First-principles data

Crystal  System  Method  Remark  Result
SiCl4 on CoSi(100) (Co/Si termination) precovered by 1,4-diisopropyl-1,4-diazabutadiene at 0.6 per nm²  1.56 nm² cell, iPr-dad: 1,4-diisopropyl-1,4-diazabutadiene  r2SCAN+rVV10//rev-vdW-DF2  the same calculation in rev-vdW-DF2 missed its lab check on clean surfaces; the slab's lower magnetic state isn't used  adsorption energy (negative if bound) -0.79 eV
CH3CH2I adsorbed on Rh(111) precovered with 3.0 CH2CHCH2 per nm²  1.01 nm² cell  optB88-vdW//rev-vdW-DF2  the same calculation in rev-vdW-DF2 missed its lab check on clean surfaces  adsorption energy (negative if bound) -1.00 eV; change in adsorption energy from the clean surface (positive if weaker) 0.32 eV
WCl5 adsorbed on fluorinated rutile SnO2(110) with 4.7 terminal and 4.7 bridging F per nm²  adsorbed as the whole molecule, 0.78 per square nanometre  r2SCAN+rVV10  not checked against measurements; a self-trapped state could be lower; the gap nearly closes, so it's sensitive to the cell and method; depends on the slab's thickness  adsorption energy (negative if bound) -1.39 eV
CF3 on H-terminated Si(111), all top-layer Si dangling bonds capped by H  adsorbed as the whole molecule, 0.87 per square nanometre  r2SCAN+rVV10  not checked against measurements; at best metastable, as a reacted form is lower in r2SCAN+rVV10; a bond of the surface opens  adsorption energy (negative if bound) -0.37 eV
H2O adsorbed on the Mo(321) surface with 2.4 preadsorbed Cp ligands per nm²  surface cell area 1.67 nm²  RPBE//rev-vdW-DF2  the same calculation in rev-vdW-DF2 missed its lab check on clean surfaces; the layer has a lower arrangement that the search missed  adsorption energy (negative if bound) -0.01 eV
MeCpH adsorbed on Hf/N-terminated HfN(100)  MeCpH: 1-methylcyclopentadiene  rev-vdW-DF2  this method missed its lab check  adsorption energy (negative if bound) -1.66 eV; formation energy (against CH4(g) and H2(g)) 4.81 eV
HMe-amd adsorbed on Al/Ru-terminated RuAl(110)  HMe-amd: N,N'-dimethylacetamidine  RPBE//rev-vdW-DF2  the same calculation in rev-vdW-DF2 missed its lab check  adsorption energy (negative if bound) -0.43 eV; formation energy (against CH4(g), NH3(g) and H2(g)) 4.89 eV
MoO2Cl2 adsorbed on AlN(10-10), with one OH on each top Al and one H on each top N  coverage 1.08 per nm², intact  ωB97M-V//r2SCAN+rVV10  not checked against measurements; the surface is metastable, as it has a lower form  adsorption energy (negative if bound) -1.72 eV